Relaxed structures from a DFT study of CH2CN adsorbed on Al-terminated NiAl(100)

They can include metastable forms and reference structures, such as a clean host or a free molecule. Learned potentials proposed many of the starting structures, and made any amorphous part.

A slab (Al48C2H2NNi36), relaxed in rev-vdW-DF2 with the first 48 atoms held:
89
Lattice="10.3862 0 0 -3.9947 9.5872 0 0 0 25" pbc="T T F"
Al 1.997 0.4 6
Al 5.992 1.198 6
Al -0.399 1.997 6
Al 3.595 2.796 6
Al 7.59 3.595 6
Al 1.198 4.394 6
Al 5.193 5.193 6
Al -1.198 5.992 6
Al 2.796 6.791 6
Al 6.791 7.59 6
Al 0.399 8.389 6
Al 4.394 9.188 6
Ni 0 0 7.44
Ni 3.995 0.799 7.44
Ni 7.989 1.598 7.44
Ni 1.598 2.397 7.44
Ni 5.593 3.196 7.44
Ni -0.799 3.995 7.44
Ni 3.196 4.794 7.44
Ni 7.19 5.593 7.44
Ni 0.799 6.392 7.44
Ni 4.794 7.19 7.44
Ni -1.598 7.989 7.44
Ni 2.397 8.788 7.44
Al 1.997 0.4 8.881
Al 5.992 1.198 8.881
Al -0.399 1.997 8.881
Al 3.595 2.796 8.881
Al 7.59 3.595 8.881
Al 1.198 4.394 8.881
Al 5.193 5.193 8.881
Al -1.198 5.992 8.881
Al 2.796 6.791 8.881
Al 6.791 7.59 8.881
Al 0.399 8.389 8.881
Al 4.394 9.188 8.881
Ni 0 0 10.321
Ni 3.995 0.799 10.321
Ni 7.989 1.598 10.321
Ni 1.598 2.397 10.321
Ni 5.593 3.196 10.321
Ni -0.799 3.995 10.321
Ni 3.196 4.794 10.321
Ni 7.19 5.593 10.321
Ni 0.799 6.392 10.321
Ni 4.794 7.19 10.321
Ni -1.598 7.989 10.321
Ni 2.397 8.788 10.321
Al 1.961 0.397 11.768
Al 6.012 1.196 11.772
Al -0.419 1.996 11.8
Al 3.589 2.831 11.759
Al 7.561 3.566 11.781
Al 1.185 4.395 11.778
Al 5.195 5.159 11.769
Al -1.192 6.02 11.765
Al 2.81 6.778 11.764
Al 6.815 7.61 11.769
Al 0.405 8.387 11.758
Al 4.423 9.196 11.784
Ni 3.949 0.85 13.057
Ni -0.876 4.042 13.191
Ni 7.196 5.595 13.199
Ni 4.867 7.149 13.176
Ni 2.419 8.773 13.186
Ni 1.633 2.365 13.259
Ni 3.169 4.816 13.286
Ni 0.832 6.407 13.284
Ni -1.544 8.069 13.296
Ni -0.003 0.021 13.359
Ni 7.965 1.552 13.379
Ni 5.545 3.071 13.357
Al -0.398 2.07 14.627
Al 7.558 3.608 14.623
Al 1.124 4.393 14.588
Al 5.224 5.182 14.587
Al -1.216 6.019 14.603
Al 2.866 6.803 14.624
Al 6.826 7.567 14.612
Al 0.455 8.366 14.609
Al 4.391 9.094 14.639
Al 1.995 0.4 14.738
Al 5.96 1.082 14.709
Al 3.545 2.881 14.681
N 4.634 0.221 15.835
C 3.485 0.887 16.107
C 3.518 2.19 16.683
H 2.579 2.584 17.088
H 4.423 2.489 17.232

A slab (Al48C2H2NNi36), relaxed in rev-vdW-DF2 with the first 48 atoms held:
89
Lattice="10.3862 0 0 -3.9947 9.5872 0 0 0 25" pbc="T T F"
Al 1.997 0.4 6
Al 5.992 1.198 6
Al -0.399 1.997 6
Al 3.595 2.796 6
Al 7.59 3.595 6
Al 1.198 4.394 6
Al 5.193 5.193 6
Al -1.198 5.992 6
Al 2.796 6.791 6
Al 6.791 7.59 6
Al 0.399 8.389 6
Al 4.394 9.188 6
Ni 0 0 7.44
Ni 3.995 0.799 7.44
Ni 7.989 1.598 7.44
Ni 1.598 2.397 7.44
Ni 5.593 3.196 7.44
Ni -0.799 3.995 7.44
Ni 3.196 4.794 7.44
Ni 7.19 5.593 7.44
Ni 0.799 6.392 7.44
Ni 4.794 7.19 7.44
Ni -1.598 7.989 7.44
Ni 2.397 8.788 7.44
Al 1.997 0.4 8.881
Al 5.992 1.198 8.881
Al -0.399 1.997 8.881
Al 3.595 2.796 8.881
Al 7.59 3.595 8.881
Al 1.198 4.394 8.881
Al 5.193 5.193 8.881
Al -1.198 5.992 8.881
Al 2.796 6.791 8.881
Al 6.791 7.59 8.881
Al 0.399 8.389 8.881
Al 4.394 9.188 8.881
Ni 0 0 10.321
Ni 3.995 0.799 10.321
Ni 7.989 1.598 10.321
Ni 1.598 2.397 10.321
Ni 5.593 3.196 10.321
Ni -0.799 3.995 10.321
Ni 3.196 4.794 10.321
Ni 7.19 5.593 10.321
Ni 0.799 6.392 10.321
Ni 4.794 7.19 10.321
Ni -1.598 7.989 10.321
Ni 2.397 8.788 10.321
Al 5.983 1.205 11.736
Al 4.404 9.181 11.735
Al 1.998 0.399 11.783
Al -0.391 2.023 11.772
Al 3.589 2.8 11.775
Al 7.61 3.615 11.774
Al 1.197 4.395 11.794
Al 5.194 5.193 11.783
Al -1.201 5.994 11.796
Al 2.776 6.773 11.772
Al 6.801 7.583 11.777
Al 0.389 8.363 11.774
Ni 10.363 0.017 13.206
Ni 4.018 0.785 13.209
Ni 7.975 1.574 13.154
Ni 5.614 3.18 13.209
Ni 4.769 7.205 13.206
Ni 2.414 8.811 13.153
Ni 1.601 2.404 13.301
Ni 3.19 4.789 13.302
Ni 7.184 5.592 13.332
Ni -1.599 7.996 13.332
Ni -0.756 4.048 13.359
Ni 0.766 6.331 13.358
Al 1.995 0.412 14.634
Al 6.013 1.184 14.605
Al -0.451 1.973 14.592
Al 3.657 2.756 14.609
Al 7.59 3.533 14.589
Al 5.18 5.19 14.635
Al 2.798 6.848 14.593
Al 6.723 7.635 14.601
Al 0.458 8.412 14.589
Al 4.372 9.203 14.604
Al 1.272 4.344 14.735
Al -1.271 6.041 14.7
N -1.012 5.871 16.656
C 1.102 4.455 16.892
C -0.052 5.228 16.915
H 0.971 3.443 17.294
H 1.988 4.961 17.297
